With PBEsol, we obtain for the (101) Sr₈Ca surface in I4/mmm, no. 139 (film thickness 10.6 Å) a vacuum work function of 2.46 eV.
With r²SCAN+SOC, we obtain for the (100) TaRuCu₂ surface in I4/mmm, no. 139 (film thickness 5.4 Å) a vacuum work function of 4.59 eV.
Calculations on the (101) Mn₃B₂ surface in P4/mbm, no. 127 (film thickness 5.1 Å) with AM05 yield a vacuum work function of 3.98 eV.
With HSE06, we obtain for a (010) slab of Sc₃RhGaAl₂Sn₂ (thickness ≈ 12 Å, indexed as {10-10} in the underlying hexagonal cell, Zr substituted for the outermost Sc) a vacuum work function of 3.78 eV.
Calculations on a two-dimensional crystal of Zr₃NbTe₈ in R-3m, no. 166 (1 layer thick) with BEEF-vdW (remark: doubtful) yield a vacuum work function of 5.00 eV.
Calculations on the (100) LaZnRhGe₂ surface in I-4m2, no. 119 (film thickness 4.2 Å) with optB88-vdW yield a vacuum work function of 3.70 eV.
Calculations on the (110) surface of Mg4NbPd5 in P4/mmm (8.3 Å film) with r2SCAN yield a vacuum work function of 4.10 eV.
With r2SCAN, we obtain for the (110) HfFe₂Ge surface in Fm-3m, no. 225 (film thickness 4.2 Å) (remark: doubtful) a vacuum work function of 3.83 eV.
Calculations on a (001) slab of CoNi₂ (thickness ~10 Å, Pt replacing the outermost Ni atoms) with AM05 yield a vacuum work function of 5.09 eV.
Calculations on a (001) slab of Ta₂Rh₂In (thickness ≈ 8 Å, indices referred to the ordered cell, Nb substituted for the outermost Ta) with HSE06 yield a vacuum work function of 4.36 eV.
With PBEsol, we obtain for the (010) Ti₂V₂C₃ surface in C2/m, no. 12 (film thickness 6.0 Å) a vacuum work function of 3.56 eV.
With vdW-DF2, we obtain for a two-dimensional crystal of NbVS₅ in P2₁/m, no. 11 (2-layer slab) a vacuum work function of 5.19 eV.
With LDA, we obtain for the (100) Ti₅AlSn₂ surface in I4/mcm, no. 140 (film thickness 10.5 Å) a vacuum work function of 4.40 eV.
With PBEsol, we obtain for the (110) Rb₂AcOsO₆ surface in Fm-3m, no. 225 (film thickness 9.2 Å) a vacuum work function of 3.57 eV.
Calculations on the (110) AgCuAl₃ surface in I4mm, no. 107 (film thickness 5.9 Å) with r2SCAN yield a vacuum work function of 4.43 eV.
With PBEsol, we obtain for a (10-10) slab of La₃RhNi₂Sn₃ (≈13-Å-thick layer, indices in the ordered crystal's lattice basis) a vacuum work function of 2.79 eV.